{"compound": "an O vacancy with added NH near the interface of amorphous Al2O3 on amorphous InGaZnO4", "system": "0.4 Å into the amorphous Al2O3 from interface 2", "method": "HSE", "remark": "one site in one model; the passivant doesn't stay bonded at the defect; not checked against measurements", "NH-radical binding energy (bound if >0), q = +1 before and after binding [eV]": 4.01}
{"compound": "an O vacancy with added NH near the interface of amorphous SiO2 on amorphous InGaZnO4", "system": "1.2 Å into the amorphous InGaZnO4 from interface 2", "method": "r²SCAN", "remark": "one site in one model; not checked against measurements", "NH-radical binding energy (bound if >0), q = +1 before and after binding [eV]": 3.47, "NH-radical binding energy (bound if >0), q = 0 before and after binding [eV]": 4.87, "E_bind relative to a free NH radical (Fermi energy at the CBM of amorphous InGaZnO₄, positive for exothermic binding) [eV]": 4.87}
{"compound": "O vacancy with added NH near the interface of HfO2/SiO2 on Si0.75Ge0.25(001) strained to Si", "system": "0.1 Å inside the amorphous SiO₂ layer, measured from interface 1 with the upper (001) face of Si₀.₇₅Ge₀.₂₅", "method": "r²SCAN", "remark": "one site in one model; not checked against measurements", "NH-radical binding energy (bound if >0), q = 0 before and after binding [eV]": 5.43, "binding energy (positive if bound) relative to a free NH radical (Fermi level at the VBM of Si0.75Ge0.25) [eV]": 5.43, "binding energy (positive if bound) relative to a free NH radical (Fermi level at mid-gap of Si0.75Ge0.25) [eV]": 5.43, "binding energy (positive if bound) relative to a free NH radical (Fermi level at the CBM of Si0.75Ge0.25) [eV]": 5.43}
{"compound": "a regular Si-Si bond with added NH near the interface of SiO2 on Si(001) (model 3)", "system": "1.6 Å into the Si from interface 1", "method": "r²SCAN", "remark": "one site in one model; a lower structure may be missing; not checked against measurements", "NH-radical binding energy (bound if >0), q = 0 before and after binding [eV]": 4.84, "binding energy (positive if bound) relative to a free NH radical (Fermi level at the VBM of Si) [eV]": 4.84, "binding energy (positive if bound) relative to a free NH radical (Fermi level at mid-gap of Si) [eV]": 4.84, "binding energy (positive if bound) relative to a free NH radical (Fermi level at the CBM of Si) [eV]": 4.84}